Compound, Space group, System, Method, Remark, Result
Sn3SeS3, P21/m, -, r2SCAN+rVV10, "may be too low, without LO-TO splitting", maximum phonon frequency 314 cm^-1
tripotassium hexafluorocobaltate, C2/m, -, r2SCAN+U, without LO-TO splitting, highest phonon wavenumber at q = 0 (without LO–TO splitting) 522 cm^-1
K2Pb2O3, I213, -, r2SCAN, -, effective longitudinal optical phonon frequency 49 meV
ordered Hg0.5Zn0.5Te, Pmn21, holes, HSE06 with spin–orbit coupling, -, peak thermoelectric power factor per relaxation time at room temperature 5.1 ×10¹⁰ W/(m K² s); peak thermoelectric power factor per relaxation time at 600 K 15 ×10¹⁰ W/(m K² s); peak thermoelectric power factor per relaxation time at 900 K 26 ×10¹⁰ W/(m K² s)
rhombohedral double perovskite Ba2BiTaO6, -, negative charge carriers (e⁻), r2SCAN with spin–orbit coupling, -, thermopower S with 1e+18 carriers/cm³ at 600 K -623 uV/K; thermopower S with 1e+19 carriers/cm³ at 600 K -426 uV/K; thermopower S with 1e+20 carriers/cm³ at 600 K -238 uV/K; thermopower S with 1e+21 carriers/cm³ at 600 K -95 uV/K
CaCuAsO4, Imma, -, r2SCAN with spin–orbit coupling, -, "undoped conductivity σ along lattice vector a divided by scattering time τ at 900 K 0.00013 ×10¹⁸ per Ω m s; relaxation-time-normalized electrical conductivity of the undoped crystal parallel to the b axis at 900 K 5.1e-05 ×10¹⁸ per Ω m s; σ_c/τ (undoped, 900 K) 0.00010 ×10¹⁸ per Ω m s"
CuInSiSe4, I-4, -, r2SCAN+rVV10 and r2SCAN, signs depend on the cell's orientation, piezoelectric charge constant (d14) 3.5 pC/N; piezoelectric charge constant (d15) 2.3 pC/N; piezoelectric charge constant (d31) 3.7 pC/N; piezoelectric charge constant (d36) 12.5 pC/N
CuInSiTe4, I-4, -, r2SCAN+rVV10 and r2SCAN, -, hole Fröhlich coupling constant 0.319; stabilisation energy of the hole polaron 6.4 meV; hole polaron effective mass 0.50 m_0; effective longitudinal optical phonon frequency 20 meV